Computed values

Calculations on the reaction Ti(CH3CH(CH3)O)4* → Ti(CH3CH(CH3)O)3* + CH3CH(CH3)O* on Si-terminated C54-TiSi2(111) precovered with 17.6 Ti per nm² (1.82 nm² cell) with optB88-vdW//rev-vdW-DF2 (remark: the same calculation in rev-vdW-DF2 missed its lab check on clean surfaces' barriers; only an estimate, as no saddle converged) yield a saddle-point energy with respect to the gaseous reactant of -5.32 eV and a transition-state energy relative to that on the clean surface, both referenced to the gas phase of -4.59 eV.
With harmonic transition-state theory on rev-vdW-DF2, we obtain for the surface reaction Mo(NH2)(PF3)(ads) → Mo(NH)(PF3)(ads) + H(ads) on the Mo/N-terminated (001) plane of β-Mo2N (remark: this method missed its lab check on barriers) a base-10 logarithm of the forward reaction rate constant in s⁻¹ at 200 °C of 2.9, a base-10 logarithm of the forward reaction rate constant in s⁻¹ at 300 °C of 4.7, a base-10 logarithm of the forward reaction rate constant in s⁻¹ at 400 °C of 6.0 and a log10 of the reverse rate constant in s⁻¹ at 300 °C, per site at unit coverages of 2.0.
With a collision-limit estimate on CCSD(T)//PBE0-D3(BJ), we obtain for the gas-phase reaction SnCl(OH)3 → SnCl(OH)2 + OH (remark: not checked against measurements) a log10 of an upper bound on the high-pressure rate constant in s⁻¹ at 200 °C of -23.2, a log10 of an upper bound on the high-pressure rate constant in s⁻¹ at 300 °C of -16.1 and a log10 of an upper bound on the high-pressure rate constant in s⁻¹ at 400 °C of -11.2.
With DFT (r2SCAN), we obtain for an O atom (bonded to 4 In; 3.62 Å from the defect) at interstitial H (charge -1; as a hydroxyl; nearest metals Ga at 2.4 Å, In at 2.6 Å, In at 2.7 Å, In at 2.8 Å and In at 3.2 Å) in amorphous In-Ga-Zn oxide (In:Ga:Zn = 4:1:1) (remark: such values missed their lab check; a learned potential made the glass; metals trap two of the electrons, and in HSE06 such forms are almost never as stable as charge +1; includes a lasting rearrangement of the glass) a ¹⁷O quadrupole coupling C_Q (eQV_zz/h) of -2.24 MHz and an electric-field-gradient (EFG) asymmetry η of 0.25.